SiGe (space group F-43m) doped with 3.7×10²⁰ cm⁻³ Mn occupying 1.56% of the Si sublattice, ordered alloy supercell, periodic charge-neutral doping, pristine r2SCAN lattice constants, SOC not included by LAK on r2SCAN geometries (remark: not checked against measurements; the valence band edge is ill-defined) => calculated mean energy of the majority-spin Mn d level in the gap relative to the VBM 0.060 eV, calculated bottom of the majority-spin Mn d level in the gap, above the valence band edge 0.04 eV, calculated upper edge of the majority-spin manganese d level in the band gap above the valence-band maximum 0.080 eV, majority-spin in-gap Mn d level occupation 98 %, share on Mn of the majority-spin Mn d level in the gap 26 %